Computed values

crystal  case  theory  remark  result
CH3 adlayer on Si-terminated CoSi2(111)  1.12 nm² cell  optB88-vdW//rev-vdW-DF2  not checked against measurements; at best metastable in rev-vdW-DF2; a forced packing, past saturation  average adsorption energy per adsorbate at a coverage of 12.6 nm⁻² (negative if bound) -1.35 eV
an adlayer of CH3 on Mo(111)  1.2 nm² cell  RPBE//rev-vdW-DF2  at best metastable in rev-vdW-DF2  average adsorption energy per adsorbate at a coverage of 11.6 nm⁻² (negative if bound) -1.15 eV
1,3-cyclohexadiene adsorbed on Rh(111)  1.01 nm² cell, chd: 1,3-cyclohexadiene  r²SCAN+rVV10//rev-vdW-DF2  not checked against measurements; the slab's lower magnetic state isn't used  average adsorption energy per adsorbate at a coverage of 1.0 nm⁻² (negative if bound) -2.81 eV; average adsorption energy per adsorbate at a coverage of 2.0 nm⁻² (negative if bound) -2.62 eV; average adsorption energy per adsorbate at a coverage of 3.0 nm⁻² (negative if bound) -2.53 eV
CH3 adsorbed on Ru(10-15)  1.35 nm² cell  rev-vdW-DF2  at best metastable in rev-vdW-DF2  average adsorption energy per adsorbate at a coverage of 11.8 nm⁻² (negative if bound) -1.84 eV
NO* on Al/Ni-terminated NiAl(110)  0.94 nm² cell  rev-vdW-DF2  not checked against measurements; the surface itself rearranges; lies above a mixture of thinner and denser layers in rev-vdW-DF2  average adsorption energy per adsorbate at a coverage of 10.7 nm⁻² (negative if bound) -1.53 eV
IrSi(011) (Si termination, axes b < a < c) with a CO adlayer  1.57 nm² cell  optB88-vdW//rev-vdW-DF2  not checked against measurements; the surface itself rearranges; at best metastable in rev-vdW-DF2; a forced packing, past saturation  average adsorption energy per adsorbate at a coverage of 15.3 nm⁻² (negative if bound) -0.36 eV
CH3 adsorbed on Ir(211)  1.09 nm² cell  RPBE//rev-vdW-DF2  -  average adsorption energy per adsorbate at a coverage of 10.1 nm⁻² (negative if bound) -1.38 eV; average adsorption energy per adsorbate at a coverage of 11.0 nm⁻² (negative if bound) -1.23 eV
adlayer of dmbd on Al-terminated RuAl(100)  1.07 nm² cell, dmbd: 2,3-dimethylbutadiene  r²SCAN+rVV10//rev-vdW-DF2  not checked against measurements; a forced packing, past saturation  average adsorption energy per adsorbate at a coverage of 3.7 nm⁻² (negative if bound) -0.90 eV; average adsorption energy per adsorbate at a coverage of 4.7 nm⁻² (negative if bound) -0.46 eV